{"compound": "ZrTiVN4", "space_group": "Cmc21", "method": "PET-OMat-S (machine-learned potential)", "formation energy from the elements [eV/atom]": -1.3}